With DFT (r2SCAN), we obtain for the N-O pair (both atoms off-center substitutionals on Ni sites) in NiSi (nickel monosilicide) (Pnma) (MnP type structure, 96-site supercell) (remark: not checked against measurements; may include binding to the vacancies beside the guests; the two sharing one site, which wasn't tried, may be lower; the interaction reaches far, so further shells and periodic images may matter; only an order of magnitude, with no vibrational entropy) a base-10 logarithm of the mass-action constant for pair formation at 100 °C (dilute solution, concentrations per host atom) of 24.4 and a base-10 logarithm of the mass-action constant for pair formation at 400 °C (dilute solution, concentrations per host atom) of 13.7. Calculations on the B-N interstitial pair in Mo (molybdenum) (Im-3m) (108-site supercell) with DFT (r2SCAN) (remark: not checked against measurements; the interaction reaches far, so further shells and periodic images may matter; only an order of magnitude, with no vibrational entropy) yield a base-10 logarithm of the mass-action constant for pair formation at 100 °C (dilute solution, concentrations per host atom) of 6.3 and a base-10 logarithm of the mass-action constant for pair formation at 400 °C (dilute solution, concentrations per host atom) of 3.8. Calculations on the Cl-N complex (off-center substitutional Cl at the Ru site, interstitial N) in Ru (ruthenium) (P6_3/mmc) (96-site supercell) with RPBE on rescaled r2SCAN geometries (remark: not checked against measurements; may include binding to the vacancy beside Cl; the interaction reaches far, so further shells and periodic images may matter; only an order of magnitude, with no vibrational entropy) yield a base-10 logarithm of the mass-action constant for pair formation at 100 °C (dilute solution, concentrations per host atom) of 13.6 and a base-10 logarithm of the mass-action constant for pair formation at 400 °C (dilute solution, concentrations per host atom) of 7.8.